Calculations on the gas-phase dissociative ionization e⁻ + InMe2(StBu) → InMe2 + StBu⁺ (rearranged) + 2 e⁻ with PBE0-D3(BJ)//ωB97X-D3(BJ) (remark: not checked against measurements) yield a thermochemical onset at 0 K of 9.43 eV.

Calculations on the gas-phase dissociative ionization e⁻ + HfCl3(NMe2) → HfCl3 + NMe2⁺ + 2 e⁻ with r2SCAN-D4//ωB97X-D3(BJ) (remark: not checked against measurements; a ground state's spin is unsure; the ion is taken intact, though it has a lower isomer) yield a thermochemical onset at 0 K of 12.63 eV.

With B2GP-PLYP-D3(BJ)//ωB97X-D3(BJ), we obtain for the formation of the Ir(CO)₂⁺/I⁻ ion pair in electron collisions with free IrI(CO)₂ molecules (remark: not checked against measurements; a ground state's spin is unsure) a thermochemical onset at 0 K of 8.56 eV.

Calculations on the gas-phase dissociative ionization e⁻ + SnH(NMe2) → Sn(NMe2)⁺ + H + 2 e⁻ with ωB97M-V//ωB97X-D3(BJ) (remark: not checked against measurements) yield a thermochemical onset at 0 K of 9.04 eV.

Calculations on the gas-phase DEA channel Mg(SiH₃)Cl + e⁻ → MgCl⁻ + SiH₃ with PBE0-D3(BJ)//ωB97X-D3(BJ) (remark: not checked against measurements) yield a thermochemical onset at 0 K of 0.93 eV.

Calculations on the gas-phase dissociative ionization e⁻ + BMeBr → BBr⁺ + CH3 + 2 e⁻ with r2SCAN-D4//ωB97X-D3(BJ) (remark: not checked against measurements) yield a thermochemical onset at 0 K of 12.36 eV.

Calculations on the gas-phase dissociative electron attachment e⁻ + BEtCl → BCl⁻ + C2H5 with CCSD(T)//ωB97X-D3(BJ) (remark: not checked against measurements) yield a thermochemical onset at 0 K of 2.60 eV.

Calculations on the gas-phase dissociative electron attachment e⁻ + TiCl(OEt) → TiCl + OEt⁻ with CCSD(T)//ωB97X-D3(BJ) (remark: not checked against measurements) yield a thermochemical onset at 0 K of 3.47 eV.

With B2GP-PLYP-D3(BJ)//ωB97X-D3(BJ), we obtain for the formation of the Mo(CO)₂⁺/Cl⁻ ion pair in electron collisions with free MoCl(CO)₂ molecules (remark: not checked against measurements; a ground state's spin is unsure) a thermochemical onset at 0 K of 7.79 eV.

Calculations on dissociative electron attachment to gas-phase InH(NH₂)₂ yielding In(NH₂)₂⁻ + H with PBE0-D3(BJ)//ωB97X-D3(BJ) (remark: not checked against measurements) yield a thermochemical onset at 0 K of 1.19 eV.

With B2GP-PLYP-D3(BJ)//ωB97X-D3(BJ), we obtain for the gas-phase dissociative electron attachment e⁻ + Te(NCO)2 → Te(NCO) + NCO⁻ (remark: not checked against measurements) a thermochemical onset at 0 K of -1.01 eV.

Calculations on electron-impact dissociative attachment of GeHBr₃ gas forming GeBr₃ and H⁻ with B2GP-PLYP-D3(BJ)//ωB97X-D3(BJ) (remark: not checked against measurements) yield a thermochemical onset at 0 K of 2.57 eV.